W(110), with half a layer of O in threefold hollows (2×1), reaction MoO2Cl2 → MoOCl2* + O*, 1.13 nm² cell | r2SCAN+rVV10 (remark: a structure isn't fully relaxed) | Bader charge of the reacting W atom at the transition state: 0.67 e | Bader charge of the reacting Mo atom at the transition state: 2.00 e
bare WC(0001), ending in W, reaction HfCp(NMe2)3 → C11H22HfN3* + H* (by C-H scission; HfCp(NMe2)3 = (cyclopentadienyl)tris(dimethylamido)hafnium), 0.88 nm² cell | r2SCAN+rVV10 (remark: crowded by its periodic images) | Bader charge of the reacting W atom at the transition state: 0.85 e | Bader charge of the reacting C atom at the transition state: 0.16 e | Bader charge of the reacting H atom at the transition state: -0.17 e